First-principles data

At the ωB97M-V//r2SCAN+rVV10 level, bis(ethylcyclopentadienyl)ruthenium adsorbed on a full inhibitor layer of trichloro(propyl)silane (bound by Si(nPr)Cl3 + H* → SiC3H7Cl2* + HCl; 2.6 per nm²) on NH2/NH-terminated amorphous Si3N4 (4.3 NH2/nm², 4.3 NH/nm²) (1.16 nm² cell) (remark: not checked against measurements; one patch of a glass that a learned potential made; the slab has a lower form) shows a molecular adsorption energy (negative if bound) of -1.02 eV. According to r2SCAN-D4//ωB97X-D3(BJ), gas-phase Rh(O2CH)2⁺ production via e⁻ + Rh(O2CH)3 → Rh(O2CH)2⁺ + O2CH + 2e⁻ (remark: not checked against measurements; a ground state's spin is unsure) has a minimum energy thermochemically required for the reaction at 0 K of 12.08 eV.